Calculated properties

compound & space group & system & method & remark & result \\
\hline
amorphous In-Ga-Zn oxide (In:Ga:Zn = 2:3:1) & - & O atom (bonded to 2 Ga and 1 Zn at 1.83 to 2.03 Å), defect-free, quenched sample 3 & LAK on r2SCAN geometries & such values missed their lab check; a learned potential made the glass & ¹⁷O C_Q 5.36 MHz \\
anatase TiO2 & I41/amd & Mn on Ti's site, charge 0, spin 3/2, about D2d symmetry, nucleus: Ti with 6 O at 1.91 to 1.99 Å, 3.02 Å from the atom with the most spin, mean of 4 alike & r2SCAN on HSE06 geometries & - & atomic spin population (Voronoi partitioning) 0.009 electrons \\
amorphous indium zinc oxide with an atomic In:Zn ratio of 5:1 & - & O atom (bonded to 4 In; 3.63 Å from the defect) at an O vacancy holding two H (charge +2; as one H on metal and a hydroxyl; the missing O was bonded to 3 In; nearest metals In at 2.0 Å, In at 2.3 Å, In at 2.7 Å, Zn at 2.8 Å and In at 3.5 Å) & HSE06 on r2SCAN geometries & such values missed their lab check; a learned potential made the glass & ¹⁷O C_Q 2.53 MHz \\
product-complex minimum on the gas-phase potential energy surface for the protolysis Si(NH$_2$)(OCH$_3$)$_3$ + NH$_3$ → Si(NH$_2$)$_2$(OCH$_3$)$_2$ + CH$_3$OH & - & singlet & r2SCAN-D4//ωB97X-D3(BJ) & not checked against measurements & H(298 K) − ΣH(free reactants, 298 K) 16.3 kJ mol⁻¹ \\
dimerized Si(100)-(2×1) with one terminal Si-Br bond per dimer atom & - & etch step (*Si)2(*SiBr)SiBr + NH3(g) → (*Si)2(*SiBr)Si(NH2) + HBr(g) (NH3 replacing Br), 1.18 nm² cell & transition-state theory on HSE06-D3(BJ)//r2SCAN+rVV10 & r2SCAN+rVV10 missed its lab check on barriers; the products lie above the transition state & log10 of the forward rate per vacant site (s⁻¹) from the gas at a reactant partial pressure of 1 Torr and 25 °C -2.5; log10 of the forward rate per vacant site (s⁻¹) from the gas at a reactant partial pressure of 1 Torr and 250 °C -0.5; log10 of the forward rate per vacant site (s⁻¹) from the gas at a reactant partial pressure of 1 Torr and 600 °C 0.8; log10 of the forward rate constant (s⁻¹) at 25 °C, starting from the adsorbed reactant 3.4; log10 of the forward rate constant (s⁻¹) at 250 °C, starting from the adsorbed reactant 6.3 \\
the aqueous cleavage of the Si-Si bond of SiHF-Si on an edge of a ten-atom cage cut from silicon and capped with H, as on a (100) face (a cluster model of silicon) by water (helped by NH3) & - & 3 further explicit waters, etchant at 1 mol/L, associative path & PBE0-D3(BJ)/SMD//B3LYP-D4 & this method missed its lab check; no saddle was found, so a constrained structure stands in for it & Gibbs free energy of TS2 (Si–Si bond cleavage) relative to the separated reactants at 25 °C 31.7 kJ mol⁻¹ \\
Ga monomer on Al(111) & - & - & r2SCAN+rVV10 & - & minimum adatom–Al distance at the TS of the lowest-barrier hop 2.59 Å; elevation above the unadsorbed surface's outermost atom at the activated state of the easiest hop 1.96 Å; Hirshfeld spin moment (absolute value) of the diffusing adatom at the top of the lowest hopping barrier 0.00 Bohr magnetons \\
VSi$_2$ (vanadium disilicide) & P6$_2$22, hexagonal & P on Si's site near Si on V's site & PBEsol + defect scattering theory & not checked against measurements; only the initial slope, as a whole at.% may add far less & orientationally averaged specific residual resistivity (dilute limit) 61.3 μΩ cm per at.% \\
TeO$_2$ with an amorphous structure & - & reaction Te-O + H2O → Te-OH + H-O of one molecule with one Te-O bond, mean over 3 typical bonds & PBE0-D3(BJ) on r2SCAN+rVV10 geometries & the same calculation in r2SCAN+rVV10 missed its lab check on reaction energies; a learned potential made the glass; many such bonds gave no path; at some sites the attacked bond doesn't fully break & Δ$_r$E relative to the infinitely separated molecule and glass, negative if exoergic 0.18 eV \\
an O vacancy near the interface of Al2SiO5 on GaN(0001) & - & 3.3 Å into the amorphous Al2SiO5 from interface 1, the Ga face, (0001), of GaN against Al2SiO5, at a site bonded to 2 Al + 1 Si & r²SCAN & one site in one model; includes a wider rearrangement of the stack; not converged with the cell's size; a lower structure may be missing; the same calculation in HSE06 missed its lab check & effective correlation energy U for defect charge q = +1 -2.52 eV \\
reaction Cu(acac)2* → Cu(CH3C(O)CHC(CH2)O)(acac)* + H* on Al-terminated θ-CuAl2(001) & - & acac: acetylacetonate & optB88-vdW//rev-vdW-DF2 & the same calculation in rev-vdW-DF2 missed its lab check; the surface itself rearranges; it probably has a faster way to split & activation energy (E$_a$) relative to the adsorbed reactant state 1.16 eV \\
elementary step cyclo[CH$_2$CH$_2$CH$_2$CH$_2$CH]* → cyclo[CH$_2$CH$_2$CH$_2$CHCH]* + H* on tetragonal MoSi$_2$(110) with mixed Mo/Si termination & - & - & optB88-vdW//rev-vdW-DF2 & not checked against measurements & reaction energy relative to isolated adsorbed species, without coadsorbate interactions 0.08 eV \\
As monovacancy near the interface of Al$_2$O$_3$-capped, In-terminated InAs(001) & - & 8.2 Å into the InAs from interface 2, the lower cation-terminated (001) face of InAs against Al2O3, at a site bonded to 4 In & r²SCAN & one site in one model; one charge is only metastable; a charge may be bound only by the small cell; the same calculation in HSE06 missed its lab check & -1/-2 trap level above the InAs valence band edge 1.01 eV \\
dissociative electron ionisation of isolated Fe(CO)$_3$(OH$_2$) (products: Fe(CO)$_3$, H$_2$O⁺, 2 e⁻) & - & - & CCSD(T)//ωB97X-D3(BJ) & not checked against measurements; some of this molecule's thresholds have a large triples correction; spin-contaminated & thermochemical onset at 0 K 13.44 eV \\
α-cristobalite SiO2(101) with 4.9 single silanols per nm² & - & band of the N-N stretch of NH bonded to Hf and N (mixed with the symmetric N-C stretch of CH3 bonded to N; rock of CH3 bonded to N; one mode per cell) at the reacting site after the step O-HfCl3* + Me2NNH2 → O-HfCl2(NHNMe2)* + HCl (earlier: HfCl4 binds at O-H and loses Cl as HCl), 1.6 nm² cell & r2SCAN+rVV10 & not checked against measurements; the product may have lower forms & IR intensity per cell from the dynamic dipole normal to the surface 36 km/mol \\
amorphous Ga-Zn oxide (Ga:Zn = 5:1) & - & O atom (bonded to 3 Ga; 2.96 Å from the defect) at an O vacancy holding one H (charge +1; as H on metal; the missing O was bonded to 2 Ga and 1 Zn; nearest metals Ga at 1.6 Å, Zn at 2.3 Å, Ga at 2.8 Å, Ga at 2.8 Å and Ga at 3.2 Å) & LAK on r2SCAN geometries & such values missed their lab check; a learned potential made the glass & ¹⁷O C_Q 5.11 MHz \\
O vacancy near the interface of nitrided SiO2 on 4H-SiC(11-20) & - & 0.6 Å into the amorphous SiO2 from interface 1, at a site bonded to 2 Si & HSE & one site in one model; a metastable level; this method missed its lab check & ε$_{vert}$(+2 → +1) − E$_{VBM}$ of 4H-SiC 1.67 eV; relaxation energy after the vertical transition from charge +2 to +1 1.34 eV; 1D configuration coordinate offset ΔQ, charge states +2/+1 3.9 amu^½ Å \\
wurtzite ZnO & P63mc & Ca on Zn's site, neutral & r2SCAN + T-matrix & not checked against measurements & lowest phonon resonance frequency (sharp or broad resonance) in the scattering phase shifts 2.4 THz \\
aqueous [Ce(C2H5O7P2)(H2O)6] & - & dodecahedral, doublet, ligand bound by 2 phosphoryl O, protonated at alcohol O and phosphoryl O; ligand, in any protonation state: 1-hydroxyethane-1,1-diphosphonate & ωB97M-V/SMD//B3LYP-D4 with no outer waters & - & HOMO eigenvalue -8.599 eV; E$_{LUMO}$ (possibly a diffuse state) 0.394 eV; continuum-model energy of solvation -483.0 kJ mol⁻¹; dipole moment 32.05 D \\
gas-phase ion-pair formation e⁻ + BCl2(hmds) → BCl(hmds)⁺ + Cl⁻ + e⁻ & - & hmds: bis(trimethylsilyl)amido & B2GP-PLYP-D3(BJ)//ωB97X-D3(BJ) & not checked against measurements & thermochemical onset at 0 K 6.68 eV \\
additional yttrium atom in the amorphous Ta$_2$O$_5$ matrix & - & Fermi level at mid-gap & HSE06 on r2SCAN geometries & not checked against measurements; a learned potential made the glass & most stable charge state 3 e \\
amorphous Ga-Zn oxide (Ga:Zn = 2:1) & - & O atom (bonded to 2 Ga and 1 Zn; 3.55 Å from the defect) at interstitial H (charge -1; as a hydroxyl; nearest metals Ga at 2.4 Å, Ga at 2.6 Å, Ga at 2.9 Å, Zn at 3.0 Å and Ga at 3.1 Å) & HSE06 on r2SCAN geometries & such values missed their lab check; a learned potential made the glass; metals trap two of the electrons & ¹⁷O C_Q 6.62 MHz \\
gas-phase adduct of BCl$_3$ with CH$_3$C(O)OH preceding protonolysis to BCl$_2$OC(CH$_3$)(O) and HCl & - & singlet & ωB97M-V//ωB97X-D3(BJ) & not checked against measurements & H(298 K) − ΣH(free reactants, 298 K) -58.8 kJ mol⁻¹ \\
pristine Cu(100) & - & ordered monolayer of the sulfonic acid C10H5F17O3S (R-SO3H → RSO3* + ½ H2, R = 1H,1H,2H,2H-perfluorodecyl) & optB88-vdW on rev-vdW-DF2 geometries & not checked against measurements; a small difference, which magnifies errors & reaction energy ΔE$_r$ per molecule inserted into the monolayer (from 2.25 to 2.63 molecules/nm², negative if downhill) -4.5 eV; reaction energy ΔE$_r$ per molecule inserted into the monolayer (from 2.63 to 3.16 molecules/nm², negative if downhill) -2.5 eV \\
a single Ge adatom on bare AlN(10-10) & - & - & r2SCAN+rVV10 & - & minimum adatom–N distance at the TS of the lowest-barrier hop 1.95 Å; elevation above the unadsorbed surface's outermost atom at the activated state of the easiest hop 1.84 Å; Bader charge at the transition state for the most favourable hop 0.05 e; Hirshfeld spin moment (absolute value) of the diffusing adatom at the top of the lowest hopping barrier 0.01 Bohr magnetons \\
3C-carborundum & F$\bar{4}$3m, cubic & Pt on the Si site (Pt$_\text{Si}$), 3C polytype, charge 0, spin 1, about Cs symmetry, nucleus: Si with 4 C at 1.84 to 1.88 Å, 3.13 Å from the atom with the most spin & DD-PBE0 on HSE06 geometries & the ground state is unsure; the isotropic part lacks core polarization & ²⁹Si isotropic hf coupling (A$_{xx}$ + A$_{yy}$ + A$_{zz}$)/3 2.97 MHz; silicon-29 dipolar hyperfine coupling constant (A∥ − A$_{iso}$)/2 0.21 MHz \\
SiH$_3$SiHSiH$_3$ adsorbed on Co/Si-terminated CoSi(100) precovered with 1.9 ethylcyclopentadienyl groups per square nanometre & - & 1.56 nm² cell & rev-vdW-DF2 & - & shortest Si-Co distance (adsorbate Si, surface Co) 2.28 Å; nearest-neighbor distance from adsorbate Si to surface Si 2.72 Å; shortest H-Co distance (adsorbate H, surface Co) 1.53 Å; maximum Si–H bond distance in the adsorbate 1.87 Å; max. Si-Si bond length (adsorbate) 2.42 Å \\
surface reaction Al(CH$_3$)$_2$Cl_ads → Al(CH$_3$)Cl_ads + CH$_3$_ads on NiAl(100), Al termination & - & - & harmonic transition-state theory on optB88-vdW//rev-vdW-DF2 & the same calculation in rev-vdW-DF2 missed its lab check on barriers; it probably has a faster way to split & log₁₀ of the forward rate constant k$_f$ (s⁻¹) at 200 °C 12.4; log₁₀ of the forward rate constant k$_f$ (s⁻¹) at 300 °C 12.4; log₁₀ of the forward rate constant k$_f$ (s⁻¹) at 400 °C 12.4; base-10 logarithm of the per-site reverse rate constant in s⁻¹ at 300 °C and unit coverages 7.4; common logarithm of the reaction probability per molecule striking the surface from the gas at 300 °C 0.0 \\
Ge(111), with one Br on each top Ge atom & - & etch step (*Ge)3GeBr + HF(g) → (*Ge)2GeBrF + *GeH (HF breaking the Ge-Ge back bond), 1.25 nm² cell & r2SCAN+rVV10 & its k-points omit Γ, so the gap may be too wide & vacuum-referenced highest occupied eigenvalue of the slab prior to the step -5.82 eV; E$_{LUMO}$ (slab, before reaction, vs. vacuum) -4.51 eV \\
hexagonal La2O3 & P-3m1 & Co on La's site, net spin 5 μB at charge +1 and 4 μB at charge 0 & HSE & such energies were too low in their lab check & E$_{em}$ for electron capture at q = +1 (vertical, if radiative) 3.12 eV \\
diffusion of the interstitial O along the coincidence interface of tetragonal MoSi2(110) with TiN(001) & - & matched at 6:12 surface cells, rotated by 1.7°, TiN strained by 2.7% and -3.8% & RPBE & the same calculation in r2SCAN missed its lab check; an idealized interface & migration activation energy E$_a$,m parallel to [$\bar{1}$11] 0.82 eV; migration energy barrier for the in-plane direction perpendicular to [$\bar{1}$11] 0.82 eV; lowest-direction migration energy relative to bulk 0.00 eV; migration barrier in the easiest direction minus the bulk's, plus the segregation energy -3.12 eV \\
interstitial H near the interface of ZrO2/SiO2 on Si(001) & - & 0.3 Å into the amorphous SiO2 from interface 4, the lower (001) face of Si against SiO2, bonded to 1 O at charge +1, bonded to 1 Si at charge -1 & HISS & one site in one model; its depth differs with its charge; the same calculation in HSE06 missed its lab check & (+1/-1) charge transition level above the Si VBM 0.71 eV \\